* Co3ZnGa3 (Pmma): DFT (r2SCAN) formation energy per atom -0.14 eV/atom
* BaLa5Ga3 (Pnma): DFT (r2SCAN) formation energy per atom -0.46 eV/atom
* calcium bismuth oxide CaBi2O6 (P-31m, no. 162): DFT (r2SCAN) formation energy per atom -1.47 eV/atom
* scandium tin selenide Sc2SnSe5 (P-1, no. 2): r²SCAN+rVV10 formation energy per atom -1.38 eV/atom
* magnesium tin oxide Mg3SnO (Pm-3m, no. 221): r²SCAN+rVV10 formation energy per atom -1.17 eV/atom
* ZnSn2SiO5 (P21): r²SCAN+rVV10 formation energy per atom -1.99 eV/atom
* Sr3Tm2Si5 (P21/m): DFT (r2SCAN) formation energy per atom -0.66 eV/atom
* Li4Ni3Pd3Nb2O16 (C2/m, no. 12): r²SCAN+U formation energy per atom -1.74 eV/atom